- monoclinic Rb$_2$OsF$_2$Cl$_4$ (space group C2/m, #12), neutral vacancy on the Rb sublattice, 36-atom cell: r2SCAN net spin moment of the cell 9 μB, largest spin moment on one atom 1.253 μB
- CoPt5 (space group P-62m), Al substituting for Pt (next to 2 Co and 10 Pt), 1 in 30: r2SCAN lattice constant a 4.752 Å, lattice constant c 4.541 Å, mean distance from the doped site to its 12 nearest neighbours 2.718 Å, change in volume per atom -0.365 %